compound, theory, remark, std. dev. of the charge-state transition level ε(+2/0) over sites [eV], "standard deviation among sites of the charge-state transition level (+2/0), after any energetically downhill hop in either charge state [eV]", "inter-site standard deviation of the ε(+2/0) transition level, same-site charge states [eV]"
V_O in a-InGaZnO4, HSE06 (relaxed in HSE06), "a learned potential made the glass; not checked against measurements; the RPA puts such levels lower in energy; some of its traps are shallow in r2SCAN, and may ionise in a larger cell", 0.32, 0.33, 0.33